[RPBE] chalcopyrite CuAlSe2 in I-42d, (110) surface, 10.0 Å film (remark: doubtful: it includes the strain energy of another functional's geometry): surface energy = 0.30 J/m²
[GGA-PBEsol] MoGeSi in P2_1/m, (010) slab, film thickness 6.8 Å (remark: doubtful: it includes the strain energy of another functional's geometry): surface energy = 2.20 J/m²
[GGA-PBEsol] CrNbO4 in I-4m2, (100) slab, film thickness 7.7 Å: surface energy = 0.80 J/m²
[MACE-MPA-0 (machine-learned potential)] PdNi in R-3m, (11-20) surface, 8.0 Å film: surface energy = 1.70 J/m²
[r²SCAN] CsCl-type RuSi in Pm-3m, (110) slab, film thickness 12.3 Å: surface energy = 1.66 J/m²
[LAK] clinocervantite (SbO2), (001) slab, film thickness 11.7 Å (remark: doubtful: it includes the strain energy of another functional's geometry): surface energy = 1.80 J/m²
[GGA-PBEsol] Sc2OSSe in P63mc, (11-20) surface, 3.6 Å film: surface energy = 0.73 J/m²
[r²SCAN] Mg2Sn2As3 in R3m, (11-20) slab, film thickness 10.1 Å (remark: doubtful: it includes the strain energy of another functional's geometry): surface energy = 0.41 J/m²
[GGA-PBE] BaSb2O6 in P-31m, (11-20) slab, film thickness 8.1 Å: surface energy = 0.97 J/m²
[DFT-LDA] ZrHfC2 in R-3m, (10-10) slab, film thickness 5.7 Å (remark: doubtful: it includes the strain energy of another functional's geometry): surface energy = 4.07 J/m²
[WC] Mg3Sc in Pm-3m, (111) slab, film thickness 5.2 Å (remark: doubtful: it includes the strain energy of another functional's geometry): surface energy = 0.90 J/m²
[r²SCAN] CaB6 in Pm-3m, (110) slab, film thickness 5.9 Å: surface energy = 3.05 J/m²
[MEAM (force field)] MnFeNi2 in P4mm, (110) slab, film thickness 5.2 Å: surface energy = 1.95 J/m²
[optB88-vdW] ilmenite NaSbO3, (11-20) slab, film thickness 10.7 Å (remark: doubtful: it includes the strain energy of another functional's geometry): surface energy = 1.13 J/m²
[r²SCAN] Ti5VC6 in C2/m, (010) slab, film thickness 4.5 Å (remark: doubtful: it includes the strain energy of another functional's geometry): surface energy = 3.88 J/m²
[SevenNet-0 (machine-learned potential)] hcp Ag, (0001) slab, film thickness 14.4 Å: surface energy = 0.72 J/m² [measured: Ag (Fm-3m): mean surface energy = 1.14 J/m²]